## single Hf atom on freestanding 1T-HfS2 monolayer with one S vacancy in the top S layer, relaxed adsorption configuration, approached from below
r²SCAN+rVV10 results
remark: this method missed its lab check
height above the sheet's mid-plane: -2.16 Å

## Sn adatom on free-standing 1H-WSe2 monolayer with a WSe_3 vacancy cut from the upper face, one W removed with three of its Se neighbours, deposited from above, final relaxed position
r²SCAN+rVV10 results
remark: this method missed its lab check
height above the sheet's mid-plane: 2.13 Å

## one Ir atom on free-standing monolayer GaS with one S vacancy in the upper face, at its deepest site
r²SCAN+rVV10 results
height above the sheet's mid-plane: 0.62 Å
Bader charge of Ir: -1.28 e
Hirshfeld moment of Ir: 0.39 μB
net spin moment: 1 μB
shortest Ir-Ga distance: 2.35 Å

## one Zn atom on suspended single-layer 1H-MoS2 with one O substituting for S on the upper side, relaxed adsorption configuration, approached from below
r²SCAN+rVV10 results
remark: this method missed its lab check
height above the sheet's mid-plane: -4.23 Å

## W/1H-NbS2 monolayer with one upper-face S monovacancy (one W atom, no substrate), at the highest point of the minimum-energy path through the sheet
rev-vdW-DF2 results
height above the sheet's mid-plane: -0.89 Å
Bader charge of W: 1.02 e
Hirshfeld moment of W: 0.00 μB
net spin moment: 0 μB
shortest W-S distance: 2.29 Å
shortest W-Nb distance: 2.68 Å

## Mo/1H-WSe2 monolayer with one upper-face Se monovacancy (one Mo atom, no substrate), deposited from above, final relaxed position
r²SCAN+rVV10 results
remark: this method missed its lab check
height above the sheet's mid-plane: 1.94 Å

## Ir/1H-WSe2 monolayer with one upper-face Se monovacancy (one Ir atom, no substrate), at the highest point of the minimum-energy path through the sheet
r²SCAN+rVV10 results
height above the sheet's mid-plane: -2.30 Å
Bader charge of Ir: -0.20 e
Hirshfeld moment of Ir: 0.42 μB
net spin moment: 1 μB
shortest Ir-Se distance: 2.30 Å
shortest Ir-W distance: 2.44 Å

## one Ga atom on suspended single-layer 1H-MoS2 with one O substituting for S on the upper side, relaxed adsorption configuration, approached from below
r²SCAN+rVV10 results
remark: this method missed its lab check
height above the sheet's mid-plane: -3.45 Å

## Ta adatom on free-standing 1H-MoS2 monolayer with a MoS_3 vacancy cut from the upper face, one Mo removed with three of its S neighbours, relaxed adsorption configuration, approached from below
r²SCAN+rVV10 results
remark: this method missed its lab check
height above the sheet's mid-plane: -0.17 Å

## one Co atom on suspended single-layer h-BN with a 21.8° tilt GB made of 5-7 rings, N-N bonded, relaxed adsorption configuration, approached from below
r²SCAN+rVV10 results
remark: this method missed its lab check
height above the sheet's mid-plane: -1.79 Å

## one K atom on free-standing monolayer 1H-WS2 with a vacancy of one W and three of its S neighbours (cut from the upper face), where it lands from above
r²SCAN+rVV10 results
remark: this method missed its lab check
height above the sheet's mid-plane: 3.09 Å

## one Cr atom on free-standing monolayer 1H-MoS2 with one S vacancy in the upper face, where it lands from below
r²SCAN+rVV10 results
remark: this method missed its lab check
height above the sheet's mid-plane: -2.94 Å